Computed values

Calculations on double perovskite Sr2ScTaO6 [P21/c] with r2SCAN yield a ΔH_f of -3.50 eV/atom.